We ran r2SCAN+U on PtNiCa2O6 in P21/c (at 600 K) (remark: metallic, and in good metals electrons carry most of the heat; the lattice part leaves out scattering by electrons, so may be too high) and found that its lattice thermal conductivity within one 100 nm grain (a) is 1.7 W/(m K), its lattice thermal conductivity within one 100 nm grain (b) is 1.9 W/(m K) and its lattice thermal conductivity within one 100 nm grain (c) is 1.9 W/(m K).
We ran DFT (r2SCAN) on GdBi2O4Br in P4/mmm (at 300 K) and found that its lattice thermal conductivity within one 100 nm grain (a) is 6.6 W/(m K), its lattice thermal conductivity within one 100 nm grain (b) is 6.6 W/(m K) and its lattice thermal conductivity within one 100 nm grain (c) is 0.77 W/(m K).
We ran r2SCAN+rVV10 on PdBaS2 in Cmcm (at 600 K) and found that its lattice thermal conductivity within one 100 nm grain (a) is 0.79 W/(m K), its lattice thermal conductivity within one 100 nm grain (b) is 0.67 W/(m K) and its lattice thermal conductivity within one 100 nm grain (c) is 1.3 W/(m K).
We ran DFT (r2SCAN) on FePSe in P21/c (at 600 K) and found that its lattice thermal conductivity within one 100 nm grain (a) is 9.2 W/(m K), its lattice thermal conductivity within one 100 nm grain (b) is 11 W/(m K) and its lattice thermal conductivity within one 100 nm grain (c) is 11 W/(m K).
When WTaMnO6 in P42nm (at 600 K) is calculated with r2SCAN+U, the lattice thermal conductivity within one 100 nm grain (a) is 3.0 W/(m K), the lattice thermal conductivity within one 100 nm grain (b) is 3.0 W/(m K) and the lattice thermal conductivity within one 100 nm grain (c) is 2.4 W/(m K).
When AgSe2O5 in C2/c (at 300 K) is calculated with r2SCAN+rVV10, the lattice thermal conductivity within one 100 nm grain (a) is 1.4 W/(m K), the lattice thermal conductivity within one 100 nm grain (b) is 1.8 W/(m K) and the lattice thermal conductivity within one 100 nm grain (c) is 2.0 W/(m K).
We ran DFT (r2SCAN) on Sr2NF in R-3m (at 300 K) and found that its lattice thermal conductivity within one 100 nm grain (a) is 2.8 W/(m K), its lattice thermal conductivity within one 100 nm grain (b) is 2.8 W/(m K) and its lattice thermal conductivity within one 100 nm grain (c) is 1.1 W/(m K).
We ran r2SCAN+rVV10 on Cr2Se3S in P3m1 (at 300 K) and found that its lattice thermal conductivity within one 100 nm grain (a) is 20 W/(m K), its lattice thermal conductivity within one 100 nm grain (b) is 20 W/(m K) and its lattice thermal conductivity within one 100 nm grain (c) is 0.54 W/(m K).
When Rh3InSr2O8 in R3m (at 600 K) is calculated with DFT (r2SCAN), the lattice thermal conductivity within one 100 nm grain (a) is 1.9 W/(m K), the lattice thermal conductivity within one 100 nm grain (b) is 1.9 W/(m K) and the lattice thermal conductivity within one 100 nm grain (c) is 0.76 W/(m K).
We ran r2SCAN+U+rVV10 on VCsBr3 in P63/mmc (at 300 K) and found that its lattice thermal conductivity within one 100 nm grain (a) is 0.48 W/(m K), its lattice thermal conductivity within one 100 nm grain (b) is 0.48 W/(m K) and its lattice thermal conductivity within one 100 nm grain (c) is 1.9 W/(m K).
We ran r2SCAN+rVV10 on VAg3Se3S in R3m (at 300 K) and found that its lattice thermal conductivity within one 100 nm grain (a) is 0.72 W/(m K), its lattice thermal conductivity within one 100 nm grain (b) is 0.72 W/(m K) and its lattice thermal conductivity within one 100 nm grain (c) is 0.88 W/(m K).
When melilite-type MnBa2Si2O7 (at 600 K) is calculated with r2SCAN+U, the lattice thermal conductivity within one 100 nm grain (a) is 1.3 W/(m K), the lattice thermal conductivity within one 100 nm grain (b) is 1.3 W/(m K) and the lattice thermal conductivity within one 100 nm grain (c) is 1.0 W/(m K).
When GeO in P212121 (at 600 K) is calculated with DFT (r2SCAN), the lattice thermal conductivity within one 100 nm grain (a) is 1.3 W/(m K), the lattice thermal conductivity within one 100 nm grain (b) is 1.2 W/(m K) and the lattice thermal conductivity within one 100 nm grain (c) is 1.4 W/(m K).
We ran r2SCAN+U on FeRb3O3 in C2/m (at 300 K) and found that its lattice thermal conductivity within one 100 nm grain (a) is 1.0 W/(m K), its lattice thermal conductivity within one 100 nm grain (b) is 0.64 W/(m K) and its lattice thermal conductivity within one 100 nm grain (c) is 0.82 W/(m K).
We ran DFT (r2SCAN) on BaCuInF7 in C2/c (at 300 K) and found that its lattice thermal conductivity within one 100 nm grain (a) is 1.7 W/(m K), its lattice thermal conductivity within one 100 nm grain (b) is 1.5 W/(m K) and its lattice thermal conductivity within one 100 nm grain (c) is 1.5 W/(m K).
We ran DFT (r2SCAN) on Ba2RuO2Se2 in C2/m (at 600 K) and found that its lattice thermal conductivity within one 100 nm grain (a) is 2.1 W/(m K), its lattice thermal conductivity within one 100 nm grain (b) is 2.4 W/(m K) and its lattice thermal conductivity within one 100 nm grain (c) is 1.0 W/(m K).
We ran r2SCAN+U on Sr3LaMn2W2O12 in P1 (at 300 K) and found that its lattice thermal conductivity within one 100 nm grain (a) is 2.0 W/(m K), its lattice thermal conductivity within one 100 nm grain (b) is 1.8 W/(m K) and its lattice thermal conductivity within one 100 nm grain (c) is 2.2 W/(m K).
We ran r2SCAN+rVV10 on AlSiS in R-3m (at 600 K) and found that its lattice thermal conductivity within one 100 nm grain (a) is 12 W/(m K), its lattice thermal conductivity within one 100 nm grain (b) is 12 W/(m K) and its lattice thermal conductivity within one 100 nm grain (c) is 0.88 W/(m K).
We ran DFT (r2SCAN) on CrBeNd3S7 in P63 (at 600 K) and found that its lattice thermal conductivity within one 100 nm grain (a) is 0.83 W/(m K), its lattice thermal conductivity within one 100 nm grain (b) is 0.83 W/(m K) and its lattice thermal conductivity within one 100 nm grain (c) is 1.6 W/(m K).
We ran DFT (r2SCAN) on Sn2Ba3 in P43212 (at 300 K) and found that its lattice thermal conductivity within one 100 nm grain (a) is 0.59 W/(m K), its lattice thermal conductivity within one 100 nm grain (b) is 0.59 W/(m K) and its lattice thermal conductivity within one 100 nm grain (c) is 0.56 W/(m K).
We ran DFT (r2SCAN) on Ti6O11(OH)2 in C2/m (at 300 K) and found that its lattice thermal conductivity within one 100 nm grain (a) is 2.2 W/(m K), its lattice thermal conductivity within one 100 nm grain (b) is 6.0 W/(m K) and its lattice thermal conductivity within one 100 nm grain (c) is 4.1 W/(m K).
We ran DFT (r2SCAN) on TlCuZrSe3 in Cmcm (at 300 K) and found that its lattice thermal conductivity within one 100 nm grain (a) is 1.4 W/(m K), its lattice thermal conductivity within one 100 nm grain (b) is 0.26 W/(m K) and its lattice thermal conductivity within one 100 nm grain (c) is 1.2 W/(m K).
We ran r2SCAN+U on CoZnMg6O8 in P4/mmm (at 600 K) and found that its lattice thermal conductivity within one 100 nm grain (a) is 7.6 W/(m K), its lattice thermal conductivity within one 100 nm grain (b) is 7.6 W/(m K) and its lattice thermal conductivity within one 100 nm grain (c) is 4.7 W/(m K).
We ran DFT (r2SCAN) on AgLa2P2O in C2/m (at 300 K) and found that its lattice thermal conductivity within one 100 nm grain (a) is 1.2 W/(m K), its lattice thermal conductivity within one 100 nm grain (b) is 3.2 W/(m K) and its lattice thermal conductivity within one 100 nm grain (c) is 1.5 W/(m K).